Relaxed structures from a DFT study of the aqueous cleavage of the Si-N bond of Si(NHSiH3)2(OH)-NHSiH3 (a cluster model of silicon nitride) by H2F3⁻; 3 further explicit waters

They can include metastable forms and fragments. Learned potentials proposed many of the starting structures.

An intermediate (3 F, 21 H, 3 N, 4 O and 4 Si atoms, charge -1, singlet), relaxed in B3LYP-D4 in a continuum of water:
35
pbc="F F F"
O -1.247 -1.088 1.121
Si 0.335 -0.558 0.857
N 1.114 0.337 2.121
Si 2.189 -0.305 3.314
N 1.062 -0.869 -0.692
Si 2.368 -1.971 -0.977
N -0.491 1.124 0.142
Si 0.563 2.541 -0.213
F -2.138 0.497 -2.128
F 1.003 -2.031 1.473
F -4.371 1.711 1.103
O 0.257 0.95 -3.089
O -3.538 -0.218 -0.086
O -1.288 -2.041 -2.224
H -1.299 -1.979 1.496
H 0.853 1.306 2.287
H 3.39 -0.944 2.721
H 1.56 -1.294 4.229
H 2.641 0.844 4.144
H 0.943 -0.179 -1.437
H 3.512 -1.794 -0.047
H 2.856 -1.707 -2.356
H 1.947 -3.394 -0.91
H -1.051 0.876 -0.699
H 0.728 3.254 1.073
H 1.865 2.075 -0.719
H -0.122 3.41 -1.191
H -1.2 1.41 0.829
H -4.008 0.898 0.599
H 0.317 1.843 -3.459
H -0.695 0.834 -2.838
H -3.1 0.083 -0.935
H -2.78 -0.595 0.426
H -1.683 -1.137 -2.259
H -0.493 -1.889 -1.677
